DFT results

* SiO2 on Si(001) under 1.5% biaxial compression, Si atom (bonded to 4 Si at 2.33 to 2.34 Å; 2.6 Å from the defect's centre; 8.9 Å into the Si from the interface) at interstitial H (charge -1; 9.0 Å into the Si from the interface) in a stack: r²SCAN ΔSCF on HSE06 geometries (remark: atoms' shifts narrowly missed their lab check; one small model of the interface; the frozen core made Si's shifts 12% too large in test molecules) Si 2p BE shift (zero at the mean line inside defect-free Si) -0.56 eV